{"formula": "ZnCd2BeS4", "sg": "R3m", "case": "-2.4% uniaxial strain along [11-20]", "xc": "hybrid DFT (HSE06)", "calculated direct band gap [eV]": 2.486}
{"formula": "Rb2BiIO6", "sg": "Fm-3m", "case": "on the lattice of K2BiIO6", "xc": "PBE0", "calculated direct band gap [eV]": 4.046}